Calculated properties

compound; space group; method; remark; magnetic moment [μB/atom]
SrFe₂SiO₅; P2₁/m; r²SCAN+U; the magnetic order is undecided; 0.11
SbF₃; Ama2; r²SCAN+rVV10; -; 0.00